DFT results

a BiCaMg<sub>2</sub>P(11-20) slab (P3m1, No. 156) (thickness t = 4.5 Å) was studied in r2SCAN+D4, where its ionization potential equals 4.5 eV. Within HISS, an Au<sub>2</sub>PRbSe<sub>4</sub>(010) slab (I222, No. 23) (thickness t = 12.0 Å) is found to have an ionization potential of 6.2 eV. Within r2SCAN+D3(BJ), the (010) surface of AgOF (C2/m) (4.8 Å film) is found to have an ionization potential of 5.7 eV. The (001) surface of TiVO4 (P21/m) (17.9 Å film) was studied in LDA+U, where its ionization potential equals 5.0 eV. A sheet of HfMo<sub>2</sub>O<sub>8</sub> (hafnium molybdate) was studied in r²SCAN, where its ionization potential equals 9.2 eV. The (100) surface plane of avogadrite (potassium fluoroborate) (Pnma, No. 62) (thickness t = 8.6 Å) was studied in HISS, where its ionization potential equals 11.0 eV. The (010) surface of SrLaAgSTe2 (Cmcm) (7.2 Å film) was studied in HISS, where its ionization potential equals 4.8 eV. Within r2SCAN+D4, the (0001) surface plane of La<sub>2</sub>O<sub>3</sub> (lanthana) (R-3c, No. 167) (thickness t = 7.7 Å) is found to have an ionization potential of 3.5 eV. Within GGA-PBEsol, a BPSe<sub>4</sub>(100) slab (I-4, No. 82) (thickness t = 8.4 Å) is found to have an ionization potential of 5.4 eV. Within GGA-PBEsol, a FHfS<sub>2</sub>Tl(100) slab (P2<sub>1</sub>/m, No. 11) (thickness t = 15.0 Å) is found to have an ionization potential of 6.0 eV. Within r²SCAN, a HOSeY(100) slab (P2<sub>1</sub>/m, No. 11) (thickness t = 15.4 Å) is found to have an ionization potential of 5.4 eV. Within GGA-PBEsol, an AlF<sub>6</sub>NaTl<sub>2</sub>(110) slab (Fm-3m, No. 225) (thickness t = 11.7 Å) is found to have an ionization potential of 6.8 eV.